Simulation summary

PdSi (P4/nmm, No. 129), (001) surface, 5.0 Å film | DFT-PBE | work function: 4.4 eV
STeZn2 (P3m1, No. 156) | DFT-PBEsol | cell length a: 4.032 Å | unit-cell edge length c: 6.634 Å | mass density: 5.164 g/cm3 | mean nearest-neighbor separation: 2.399 Å | smallest interatomic separation: 2.313 Å
C15b Laves phase Cu4MgSn | DFT-PBEsol | density of states within about 0.4 eV of the Fermi energy: 0.163 states/eV per atom
InTe (P63/mmc, No. 194) | PBE+D3(BJ) | cell length a: 4.314 Å | unit-cell edge length c: 17.59 Å